{"compound": "rock-salt cesium chloride", "space_group": "Fm-3m, no. 225", "method": "r2SCAN", "shear modulus (Hill average) [GPa]": 6.17, "Young's modulus (Hill average) [GPa]": 16.24, "elastic constant C11 [GPa]": 34.41, "elastic constant C12 [GPa]": 4.83, "elastic constant C44 [GPa]": 3.12, "experiment": "CsCl (Pm-3m): shear modulus 10.1 GPa (298 K, Hill average of single-crystal elastic constants, ultrasonic), Young's modulus 25 GPa"}
{"compound": "LuMn2B6", "space_group": "Immm", "method": "SevenNet-l3i5 (machine-learned potential)", "shear modulus (Hill average) [GPa]": 107.2, "Young's modulus (Hill average) [GPa]": 274.1, "Poisson's ratio (Hill average)": 0.279, "longitudinal speed of sound in a polycrystal [km/s]": 6.973, "transverse speed of sound in a polycrystal [km/s]": 3.862, "elastic Debye temperature [K]": 616.3}
{"compound": "La2ScGaO6", "space_group": "C2/m, no. 12", "method": "SevenNet-l3i5 (machine-learned potential)", "shear modulus (Hill average) [GPa]": 65.81, "Young's modulus (Hill average) [GPa]": 173.0, "Poisson's ratio (Hill average)": 0.315, "longitudinal speed of sound in a polycrystal [km/s]": 6.207, "transverse speed of sound in a polycrystal [km/s]": 3.228, "elastic Debye temperature [K]": 459.2}
{"compound": "Sr2RhFeSi2", "space_group": "P-4m2, no. 115", "method": "SevenNet-l3i5 (machine-learned potential)", "shear modulus (Hill average) [GPa]": 8.26, "Young's modulus (Hill average) [GPa]": 20.06, "elastic constant C11 [GPa]": 76.35, "elastic constant C12 [GPa]": 20.89, "elastic constant C13 [GPa]": 0.33, "elastic constant C33 [GPa]": 1.47}
{"compound": "Cr3Sn", "space_group": "Pm-3n, no. 223", "method": "r2SCAN", "remark": "doubtful", "shear modulus (Hill average) [GPa]": 92.29, "Young's modulus (Hill average) [GPa]": 242.5, "elastic constant C11 [GPa]": 345.0, "elastic constant C12 [GPa]": 153.5, "Poisson's ratio (Hill average)": 0.314, "longitudinal speed of sound in a polycrystal [km/s]": 6.330}
{"compound": "Cd3Zn2Se3Te2", "space_group": "Cm, no. 8", "method": "PET-OMat-S (machine-learned potential)", "shear modulus (Hill average) [GPa]": 18.03, "Young's modulus (Hill average) [GPa]": 47.44, "Poisson's ratio (Hill average)": 0.315, "longitudinal speed of sound in a polycrystal [km/s]": 3.527, "transverse speed of sound in a polycrystal [km/s]": 1.831, "elastic Debye temperature [K]": 197.1}
{"compound": "NbMnC", "space_group": "P-62m, no. 189", "method": "PET-OMat-S (machine-learned potential)", "shear modulus (Hill average) [GPa]": 165.5, "Young's modulus (Hill average) [GPa]": 417.6, "elastic constant C11 [GPa]": 501.1, "elastic constant C12 [GPa]": 176.0, "elastic constant C13 [GPa]": 205.7, "elastic constant C33 [GPa]": 449.2}
{"compound": "Zr3Nb3Ir2", "space_group": "Pmm2, no. 25", "system": "constrained to the Ti3Nb3Ir2 lattice", "method": "PET-OMat-S (machine-learned potential)", "shear modulus (Hill average) [GPa]": 86.60, "Young's modulus (Hill average) [GPa]": 234.6, "Poisson's ratio (Hill average)": 0.354, "longitudinal speed of sound in a polycrystal [km/s]": 5.725, "transverse speed of sound in a polycrystal [km/s]": 2.719, "elastic Debye temperature [K]": 357.0}
{"compound": "Ag3Cu3Sn2", "space_group": "Pmmm, no. 47", "method": "PET-OMat-S (machine-learned potential)", "shear modulus (Hill average) [GPa]": 19.25, "Young's modulus (Hill average) [GPa]": 53.75, "Poisson's ratio (Hill average)": 0.396, "longitudinal speed of sound in a polycrystal [km/s]": 3.494, "transverse speed of sound in a polycrystal [km/s]": 1.451, "elastic Debye temperature [K]": 189.8}
{"compound": "TiIrO3", "space_group": "R-3m, no. 166", "method": "PET-OMat-S (machine-learned potential)", "shear modulus (Hill average) [GPa]": 43.47, "Young's modulus (Hill average) [GPa]": 121.3, "elastic constant C11 [GPa]": 236.9, "elastic constant C12 [GPa]": 134.9, "elastic constant C13 [GPa]": 193.3, "elastic constant C33 [GPa]": 295.4}
{"compound": "Hf2V2CN3", "space_group": "Cmmm, no. 65", "method": "PET-OMat-S (machine-learned potential)", "shear modulus (Hill average) [GPa]": 150.8, "Young's modulus (Hill average) [GPa]": 375.0, "Poisson's ratio (Hill average)": 0.243, "longitudinal speed of sound in a polycrystal [km/s]": 6.666, "transverse speed of sound in a polycrystal [km/s]": 3.884, "elastic Debye temperature [K]": 583.1}
{"compound": "Lu3Si7", "space_group": "Cmmm", "method": "MACE-MPA-0 (machine-learned potential)", "shear modulus (Hill average) [GPa]": 46.91, "Young's modulus (Hill average) [GPa]": 123.6, "Poisson's ratio (Hill average)": 0.318, "longitudinal speed of sound in a polycrystal [km/s]": 5.091, "transverse speed of sound in a polycrystal [km/s]": 2.633, "elastic Debye temperature [K]": 336.7}
{"compound": "AlGeTaO6", "space_group": "P42nm", "method": "SevenNet-0 (machine-learned potential)", "shear modulus (Hill average) [GPa]": 113.8, "Young's modulus (Hill average) [GPa]": 289.1, "elastic constant C11 [GPa]": 290.6, "elastic constant C12 [GPa]": 161.5, "elastic constant C13 [GPa]": 144.4, "elastic constant C33 [GPa]": 427.1}
{"compound": "fergusonite lutetium niobate", "method": "PET-OMat-S (machine-learned potential)", "shear modulus (Hill average) [GPa]": 59.27, "Young's modulus (Hill average) [GPa]": 156.8, "Poisson's ratio (Hill average)": 0.323, "longitudinal speed of sound in a polycrystal [km/s]": 5.470, "transverse speed of sound in a polycrystal [km/s]": 2.796, "elastic Debye temperature [K]": 406.0}
{"compound": "Ca2LaBiO6", "space_group": "R-3", "method": "r2SCAN", "shear modulus (Hill average) [GPa]": 57.21, "Young's modulus (Hill average) [GPa]": 147.0, "elastic constant C11 [GPa]": 214.8, "elastic constant C12 [GPa]": 96.37, "elastic constant C13 [GPa]": 66.17}
{"compound": "infinite-layer YNiO2", "method": "r2SCAN", "remark": "doubtful", "shear modulus (Hill average) [GPa]": 76.62, "Young's modulus (Hill average) [GPa]": 200.4, "elastic constant C11 [GPa]": 387.8, "elastic constant C12 [GPa]": 155.9, "elastic constant C13 [GPa]": 60.13, "elastic constant C33 [GPa]": 283.2}
{"compound": "CuAl2PSe2", "space_group": "I-4m2, no. 119", "method": "PET-MAD-S 1.6+D3(BJ) (machine-learned potential)", "shear modulus (Hill average) [GPa]": 33.31, "Young's modulus (Hill average) [GPa]": 86.82, "elastic constant C11 [GPa]": 128.7, "elastic constant C12 [GPa]": 32.70, "elastic constant C13 [GPa]": 59.08, "elastic constant C33 [GPa]": 102.5}
{"compound": "TaMn4PtC2", "space_group": "Immm", "method": "MACE-MPA-0 (machine-learned potential)", "shear modulus (Hill average) [GPa]": 92.58, "Young's modulus (Hill average) [GPa]": 240.3, "Poisson's ratio (Hill average)": 0.298, "longitudinal speed of sound in a polycrystal [km/s]": 5.250, "transverse speed of sound in a polycrystal [km/s]": 2.818, "elastic Debye temperature [K]": 420.8}
{"compound": "TiNbPtSi3", "space_group": "Amm2, no. 38", "method": "PET-OMat-S (machine-learned potential)", "shear modulus (Hill average) [GPa]": 52.26, "Young's modulus (Hill average) [GPa]": 139.5, "Poisson's ratio (Hill average)": 0.334, "longitudinal speed of sound in a polycrystal [km/s]": 5.351, "transverse speed of sound in a polycrystal [km/s]": 2.669, "elastic Debye temperature [K]": 354.9}
{"compound": "K2MgI4", "space_group": "Cmmm, no. 65", "method": "PET-OMAD-S+D3(BJ) (machine-learned potential)", "shear modulus (Hill average) [GPa]": 10.68, "Young's modulus (Hill average) [GPa]": 25.07, "Poisson's ratio (Hill average)": 0.174, "longitudinal speed of sound in a polycrystal [km/s]": 2.784, "transverse speed of sound in a polycrystal [km/s]": 1.749, "elastic Debye temperature [K]": 165.6}
{"compound": "Pt2Ni3", "space_group": "I4/mmm, no. 139", "system": "constrained to the Pt2Ag3 lattice", "method": "SevenNet-0 (machine-learned potential)", "shear modulus (Hill average) [GPa]": 14.34, "Young's modulus (Hill average) [GPa]": 39.84, "elastic constant C11 [GPa]": 136.7, "elastic constant C12 [GPa]": 10.24, "elastic constant C13 [GPa]": 42.96, "elastic constant C33 [GPa]": 79.72}
{"compound": "Ba2IrZnO6", "space_group": "Fm-3m, no. 225", "method": "MACE-MPA-0 (machine-learned potential)", "shear modulus (Hill average) [GPa]": 42.84, "Young's modulus (Hill average) [GPa]": 114.2, "Poisson's ratio (Hill average)": 0.333, "longitudinal speed of sound in a polycrystal [km/s]": 4.780, "transverse speed of sound in a polycrystal [km/s]": 2.391, "elastic Debye temperature [K]": 331.9}
{"compound": "As2SeTe2", "space_group": "R-3m, no. 166", "method": "optB88-vdW", "shear modulus (Hill average) [GPa]": 21.54, "Young's modulus (Hill average) [GPa]": 53.62, "elastic constant C11 [GPa]": 94.73, "elastic constant C12 [GPa]": 21.06, "elastic constant C13 [GPa]": 20.47}
{"compound": "Ta2MoSi5C8", "space_group": "R3m", "method": "PET-OMAD-S (machine-learned potential)", "shear modulus (Hill average) [GPa]": 93.41, "Young's modulus (Hill average) [GPa]": 243.5, "elastic constant C11 [GPa]": 369.5, "elastic constant C12 [GPa]": 110.6, "elastic constant C13 [GPa]": 119.5, "elastic constant C33 [GPa]": 423.3}